When monoclinic In₅N₂PSbAs (Cm) is calculated with GGA-PBEsol, the energy of formation is 0.1 eV per atom.

When monoclinic MgHg₅SSe₅ (Cm) is calculated with WC (remark: doubtful: it includes the strain energy of another functional's geometry), the energy of formation is -0.3 eV per atom.

When K3VSe4 (I-43m) is calculated with HSE, the energy of formation is -1.1 eV per atom.

We ran r2SCAN+SOC on CsCuC2 (P4/mmm) and found that its energy of formation is 0.2 eV per atom.

When monoclinic ordered GaP₀.₂Sb₀.₈ (Cm) is calculated with GGA-PBEsol, the energy of formation is -0.2 eV per atom.

When orthorhombic La₄Ga₂Al₄SnGe (Imm2) is calculated with r²SCAN, the energy of formation is -0.7 eV per atom.

We ran HSE on trigonal Ti₂CO (P3̄m1) (remark: doubtful: it includes the strain energy of another functional's geometry) and found that its energy of formation is -1.7 eV per atom.

When orthorhombic Mo₃VSi₄ (Pmmm) is calculated with r²SCAN, the energy of formation is -0.1 eV per atom.